the gas-phase dissociative electron attachment e⁻ + AlH(OEt) → AlH + OEt⁻; CCSD(T)//ωB97X-D3(BJ) (remark: not checked against measurements); reaction threshold energy from thermochemistry at 0 K 1.78 eV
amorphous HfO2 surface with an OH density of 6.7 nm⁻², reaction [C4H9S]* + HfCp2Cl2 → Cl* + [C4H9S]Hf(C5H5)2Cl (HfCp2Cl2 = dichlorobis(cyclopentadienyl)hafnium) at a full inhibitor layer of butanethiol (bound by BuSH + OH* → C4H9S* + H2O; 3.3 per nm²), at a gas pressure of 10 Pa, in a 1.19 nm² simulation cell; transition-state theory on ωB97M-V//r2SCAN+rVV10 (remark: not checked against measurements; an unconfirmed saddle; one patch of a glass that a learned potential made; the separated products may be too high; with estimated vibrations); lg(r_net / s⁻¹) per site, competing pathways excluded, T = 150 °C -3.2; lg(r_net / s⁻¹) per site, competing pathways excluded, T = 250 °C -1.6; lg(r_net / s⁻¹) per site, competing pathways excluded, T = 350 °C -1.0
amorphous Al2O3 surface with an OH density of 7.2 nm⁻², GaCl3 adsorbed on a full inhibitor layer of (dimethylamino)trimethylsilane (bound by SiMe3(NMe2) + H* → SiC3H9* + C2H7N; 2.7 per nm²), less one molecule per cell,, cell footprint 1.11 nm²; rev-vdW-DF2//r2SCAN+rVV10 (remark: not checked against measurements; one patch of a glass that a learned potential made; the slab has a lower form); molecular adsorption energy (negative if bound) -1.92 eV
Al0.75Sc0.25N:B (12.5 cat%), layered hexagonal structure with the layers fixed flat, no applied stress, one SQS realization with cell contents Al30Sc12B6N48; r²SCAN (remark: not checked against measurements); ΔE vs. wurtzite (B4) 196.7 meV per formula unit
gaseous MoCp2Me⁺, triplet, cation of: bis(cyclopentadienyl)(methyl)molybdenum; B2GP-PLYP-D3(BJ)//ωB97X-D3(BJ) (remark: a ground state's spin is unsure); ΔE_elec(singlet − triplet) -0.06 eV
antiparallel bilayer SnS2 with AbC AcB stacking, ε_biaxial = +2%, registry given bottom first, anions in caps; HSE06 on r2SCAN+rVV10 geometries (remark: not checked against measurements); calculated band gap Eg 2.35 eV
[Ru(C2H7NO)(H2O)4]³⁺(aq) + C2H7NO(aq) ⇌ [Ru(C2H7NO)2(H2O)2]³⁺(aq) + 2 H2O, ligand, in any protonation state: ethanolamine; PBE0-D3(BJ)/SMD//B3LYP-D4 with 12 explicit outer waters (remark: the same calculation in ωB97M-V/SMD missed its lab check; the method's mean absolute error on like measurements is 2.2 log units; a structure keeps a stray imaginary mode); log10 K_assoc at T = 25 °C 9.2
bare W(110), reaction [CHO2]* + HfCp(NMe2)3 → NMe2* + [CHO2]Hf(C5H5)(NMe2)2* (HfCp(NMe2)3 = (cyclopentadienyl)tris(dimethylamido)hafnium) at a full inhibitor layer of HCOOH (bound by HCOOH → CHO2* + ½ H2; 7.4 per nm²), 1.48 nm² cell, gas at 10 Pa; transition-state theory on r2SCAN+rVV10 (remark: not checked against measurements; from a constrained structure, not a true saddle; with estimated vibrations); log10 of the prefactor of the reaction from the adsorbed state in s⁻¹ at 250 °C 13.1; common logarithm of the forward reaction rate coefficient (per second, from the adsorbed state) at 250 °C -38.7
free pair of neutral bromine and antimony atoms, lowest-energy state found, with respect to the isolated atoms; scalar-relativistic MP2 (remark: not checked against measurements); pair interaction energy at an interatomic distance of 1 Å 212.9 eV; pair interaction energy at an interatomic distance of 1.1 Å 139.2 eV; pair interaction energy at an interatomic distance of 1.2 Å 92.90 eV; pair interaction energy at an interatomic distance of 1.3 Å 62.43 eV; pair interaction energy at an interatomic distance of 1.4 Å 41.66 eV; pair interaction energy at an interatomic distance of 1.5 Å 27.28 eV
free pair of neutral lanthanum and tantalum atoms, most stable electronic state found; scalar-relativistic r2SCAN; relative energy E_rel of the second-lowest vs. the lowest electronic configuration found at 1.5 Å 0.31 eV; relative energy E_rel of the second-lowest vs. the lowest electronic configuration found at 1.6 Å 0.54 eV; relative energy E_rel of the second-lowest vs. the lowest electronic configuration found at 1.8 Å 0.50 eV; relative energy E_rel of the second-lowest vs. the lowest electronic configuration found at 2 Å 0.06 eV; relative energy E_rel of the second-lowest vs. the lowest electronic configuration found at 2.2 Å 0.49 eV
O2Si (P3121), alpha-quartz lattice, isotropic in-plane tensile strain on (10-10), stress-free in the perpendicular direction; GGA-PBEsol; mean in-plane Cauchy stress at a biaxial strain of 14% 21.9 GPa; mean in-plane Cauchy stress at a biaxial strain of 16% 25.2 GPa; mean in-plane Cauchy stress at a biaxial strain of 18% 28.2 GPa; mean in-plane Cauchy stress at a biaxial strain of 20% 30.8 GPa; mean in-plane Cauchy stress at a biaxial strain of 22% 32.5 GPa
the gas-phase reaction Ru(PhEt)(dmbd) → Ru(dmbd) + PhEt, PhEt: ethylbenzene, dmbd: 2,3-dimethylbutadiene; a collision-limit estimate on ωB97M(2)//PBE0-D3(BJ) (remark: not checked against measurements; far from the other functionals); maximum possible log10 k∞ at 200 °C, k∞ in s⁻¹ -19.2; maximum possible log10 k∞ at 300 °C, k∞ in s⁻¹ -12.3; maximum possible log10 k∞ at 400 °C, k∞ in s⁻¹ -7.4
wurtzite ZnO co-doped with Na (4.17% of cation sites) and In (4.17% of cation sites), fully relaxed, single Zn44Na2In2O48 SQS, single domain; HSE (remark: not checked against measurements); piezoelectric stress constant e33 1.23 C m⁻²; piezoelectric stress constant e31 -0.56 C m⁻²; piezoelectric stress constant e15 -0.43 C m⁻²; piezoelectric stress constant e31,f of a clamped thin film -1.19 C m⁻²
gaseous ScCl, name: scandium monochloride; ωB97M-V//ωB97X-D3(BJ) (remark: not checked against measurements; a ground state's spin is unsure; spin-contaminated; not a one-electron transition, so may not be a spectrum's first strong band); ionization energy without geometry relaxation 6.47 eV
the gas-phase reaction Al(CH3CH(CH2)CH3)2I → Al(CH3CH(CH2)CH3)2 + I; a collision-limit estimate on ωB97M-V//PBE0-D3(BJ) with Lindemann falloff (remark: not checked against measurements); log10 of the upper limit to the rate constant in s⁻¹ at 300 °C in 100 Pa of N2 -16.8
cyclo[C(CH3)(SiCl2)CHCHCHCH] adsorbed on Sc/Si-terminated ScSi(010) (axes c < a < b); r2SCAN+rVV10//rev-vdW-DF2 (remark: the same calculation in rev-vdW-DF2 missed its lab check; some starts fell apart, so it may be short-lived); ΔE_form (ref. CH4(g), SiH4(g), HCl(g), H2(g)) 3.28 eV